{"compound": "reactant complex of the gas-phase silylation MoH2Cp2 + Si2Cl6 → MoH(SiCl3)Cp2 + SiHCl3", "system": "singlet", "method": "ωB97X-D3(BJ)", "Mo–H distance (bond broken in the reaction) [Å]": 1.69, "bond order (Mayer) of the Mo–H bond broken on going from reactants to products": 0.80, "length of the Si-Si bond cleaved in the reaction [Å]": 2.34, "Mayer bond index of the scissile Si–Si bond": 0.89, "Mo-Si bond distance (bond that forms during the reaction) [Å]": 4.54, "Mayer bond order of the Mo–Si bond formed in the reaction": 0.00}
{"compound": "metathesis reaction MoH3Cl + SiH4 → MoH4 + SiH3Cl in the gas phase", "method": "ωB97X-D3(BJ)", "Mo–H internuclear separation for the new bond in the first-listed product [Å]": 1.69, "Mayer bond order of the new Mo-H bond in the first product": 0.98, "q_Hirshfeld(Mo) in product 1 [e]": 0.55, "d(Si–Cl) of the new bond in the second product [Å]": 2.05, "MBO of the newly formed Si–Cl bond in product 2": 1.13, "charge on the silicon centre in the second product by Hirshfeld partitioning [e]": 0.34}